r2SCAN with the gap of HSE06, with independent particles run on monoclinic BiAuO2 in P21/m finished: film extinction coefficient at 248 nm = 1.52, real part of the film's complex refractive index at 248 nm = 2.66